DFT results

| Compound | System | Functional | Remark | Result |
|---|---|---|---|---|
| the reaction Mo((CH3)3CN)(N(CH3)2)2* → Mo((CH3)3CN)(N(CH3)2)* + N(CH3)2* on Si-terminated tetragonal MoSi2(112) | - | optB88-vdW//rev-vdW-DF2 | the same calculation in rev-vdW-DF2 missed its lab check; the barrier may be too low, as DFT didn't follow the whole path | activation barrier from the adsorbed reactant 0.21 eV |
| carbon-depositing step CHC* → CH* + C* on mixed aluminum/nickel-terminated NiAl(110) | - | RPBE//rev-vdW-DF2 | the saddle has no imaginary mode on a rigid slab | activation barrier from the adsorbed reactant 1.51 eV |
| formation of Al(CH3CH(CH3)O)* and CH3* from Al(CH3CH(CH3)O)(CH3)* on the Al3Ti(110) surface terminated by aluminum | - | RPBE//rev-vdW-DF2 | - | activation barrier from the adsorbed reactant 0.78 eV |
| *SiBr3N(CH3)2 → *N(CH3)2 + *SiBr3 on the Si-terminated (111) facet of C54-TiSi2 | - | rev-vdW-DF2 | this method missed its lab check; a lower path, on which other bonds change too, may exist; only an estimate, as no saddle converged; further bonds break past the saddle | activation barrier from the adsorbed reactant 0.99 eV; energy of the transition state relative to the gas-phase reactant 0.26 eV |
| dissociation of adsorbed CH2C(CH)CH2 into adsorbed CH2C(C)CH2 and H on Ru(10-15) | - | RPBE//rev-vdW-DF2 | - | activation barrier from the adsorbed reactant 0.04 eV |
| the reaction Pt(CH3)2(cod)* → Pt(CH2)(CH3)(cod)* + H* on Si-terminated PtSi(011) (axes b < a < c) | cod: 1,5-cyclooctadiene | r²SCAN+rVV10//rev-vdW-DF2 | the same calculation in rev-vdW-DF2 missed its lab check; it probably has a faster way to split | activation barrier from the adsorbed reactant 1.29 eV; energy of the transition state relative to the gas-phase reactant -1.20 eV |
| C2H6* dissociation to 2 CH3* on the Al/Ir termination of IrAl(110) | - | RPBE//rev-vdW-DF2 | the reactant is unbound in this method, so this means little | activation barrier from the adsorbed reactant 3.17 eV |
| reaction Rh(acac)* → Rh(CH3C(O)CHC(CH2)O)* + H* on Rh(111) | acac: acetylacetonate | RPBE//rev-vdW-DF2 | - | activation barrier from the adsorbed reactant 0.61 eV |
| detachment of CH3C(CH2)(CH3)N from the Mo adatom of Mo(CH3C(CH2)(CH3)N)* on Mo(110), with CH3C(CH2)(CH3)N remaining on the surface | - | r²SCAN+rVV10//rev-vdW-DF2 | the same calculation in rev-vdW-DF2 missed its lab check; an earlier saddle may be higher | activation barrier from the adsorbed reactant 0.36 eV |
| the reaction CH2OH* → HCHO* + H* on Ir(111) | - | optB88-vdW//rev-vdW-DF2 | the same calculation in rev-vdW-DF2 missed its lab check | activation barrier from the adsorbed reactant 0.73 eV |
| CH3CHCH(a) → CH3CCH(a) + H(a) on CoAl(110)-Al/Co | - | RPBE//rev-vdW-DF2 | - | activation barrier from the adsorbed reactant 0.69 eV |
| breakdown of Co(CH2CCH2)(CO) already adsorbed on cobalt (0001) into Co(CH2CCH2)* and CO* | - | r²SCAN+rVV10//rev-vdW-DF2 | the same calculation in rev-vdW-DF2 missed its lab check | activation barrier from the adsorbed reactant 0.41 eV |
| elementary step SiClF2* + * → SiClF* + F* on Mo3Si(110) with Si termination | - | r²SCAN+rVV10//rev-vdW-DF2 | the same calculation in rev-vdW-DF2 missed its lab check | activation barrier from the adsorbed reactant 0.75 eV |
| elementary step Ta(NH)F3(ad) → TaF3(ad) + NH(ad) on ε-TaN(10-11) terminated by N atoms | - | RPBE//rev-vdW-DF2 | the saddle has no imaginary mode on a rigid slab | activation barrier from the adsorbed reactant 0.94 eV |
| the reaction cyclo[CCHCHCHCH]* → CHCHCHCHC* on Ni/Si-terminated NiSi(010) (axes b < a < c) | - | rev-vdW-DF2 | this method missed its lab check | activation barrier from the adsorbed reactant 1.40 eV |
| reaction Al(CH3CH(CH2)CH3)2(acac)* → Al(CH3CH(CH2)CH3)2* + acac* on Al-terminated θ-CuAl2(001) | acac: acetylacetonate | RPBE//rev-vdW-DF2 | DFT didn't follow the whole path | activation barrier from the adsorbed reactant 1.30 eV; energy of the transition state relative to the gas-phase reactant 1.39 eV |
| reaction Ti(N(CH3)2)2(NH2)Cl* → Ti(N(CH3)2)2(NH)Cl* + H* on N/Ti-terminated TiN(100) | - | rev-vdW-DF2 | this method missed its lab check | activation barrier from the adsorbed reactant 1.15 eV |
| elementary step CHNH* + * → CNH* + H* on RuAl(100) with Al termination | - | RPBE//rev-vdW-DF2 | - | activation barrier from the adsorbed reactant 1.25 eV |
| breakdown of CH3NH already adsorbed on Al/Sc-terminated Al3Sc(111) into CH3* and NH* | - | RPBE//rev-vdW-DF2 | - | activation barrier from the adsorbed reactant 1.42 eV |
| CHOH_ad → HCO_ad + H_ad on IrSi (011) (Si-terminated, axes b < a < c) | - | RPBE//rev-vdW-DF2 | - | activation barrier from the adsorbed reactant 0.72 eV |
| bond scission of adsorbed SiH3N(CH3)2 that gives N(CH3)2* and SiH3* on Si-terminated WSi2(112) with the tetragonal crystal structure | - | rev-vdW-DF2 | this method missed its lab check | activation barrier from the adsorbed reactant 0.61 eV; energy of the transition state relative to the gas-phase reactant -0.71 eV |
| the reaction C2H2* → CHC* + H* on W(110) | - | rev-vdW-DF2 | this method missed its lab check | activation barrier from the adsorbed reactant 1.15 eV; energy of the transition state relative to the gas-phase reactant -3.38 eV |
| reaction Al(CH3)(Cp)* → Al(Cp)* + CH3* on Al-terminated γ-TiAl(110) | - | rev-vdW-DF2 | this method missed its lab check | activation barrier from the adsorbed reactant 0.06 eV |
| breakdown of Co(CH2CHCH2)(CO)3 already adsorbed on Co/Si-terminated CoSi(100) into Co(CH2CHCH2)(CO)2* and CO* | - | r²SCAN+rVV10//rev-vdW-DF2 | the same calculation in rev-vdW-DF2 missed its lab check; the energy of spin polarization is rev-vdW-DF2's; the slab's lower magnetic state isn't used | activation barrier from the adsorbed reactant 0.41 eV |
| dissociation of adsorbed BH2Cl into adsorbed BH2 and Cl on Ni(111) | - | optB88-vdW//rev-vdW-DF2 | the same calculation in rev-vdW-DF2 missed its lab check | activation barrier from the adsorbed reactant 0.26 eV; energy of the transition state relative to the gas-phase reactant -1.51 eV |
| CH3CHCH(a) → CH3CCH(a) + H(a) on RhAl(110)-Al/Rh | - | RPBE//rev-vdW-DF2 | - | activation barrier from the adsorbed reactant 0.75 eV |
| surface reaction cyclo[CH(SiI)CHCHCHCH](ads) → Cp(ads) + SiI(ads) on Si-terminated MnP-type RhSi(011) (b < a < c setting) | - | rev-vdW-DF2 | this method missed its lab check; further bonds break past the saddle | activation barrier from the adsorbed reactant 0.69 eV |
| reaction CoCp(CO)2* → Co(CO)2* + (Cp)* on Co/Si-terminated CoSi2(110) | - | RPBE//rev-vdW-DF2 | it probably has a faster way to split | activation barrier from the adsorbed reactant 0.21 eV; energy of the transition state relative to the gas-phase reactant -0.08 eV |
| elementary step CH3C* + * → CH2C* + H* on TaSi2(10-12) with Si termination | - | r²SCAN+rVV10//rev-vdW-DF2 | the same calculation in rev-vdW-DF2 missed its lab check | activation barrier from the adsorbed reactant 0.87 eV |
| elementary step MoO(OH)N* → MoON* + OH* on the Mo/N termination of β-Mo2N(001) | - | RPBE//rev-vdW-DF2 | - | activation barrier from the adsorbed reactant 1.34 eV |
| elementary step CCC* → C2* + C* on NbSi2(10-12) with Si termination | - | optB88-vdW//rev-vdW-DF2 | the same calculation in rev-vdW-DF2 missed its lab check; the surface itself rearranges; the saddle has no imaginary mode on a rigid slab; the barrier may be too low, as DFT didn't follow the whole path | activation barrier from the adsorbed reactant 2.09 eV |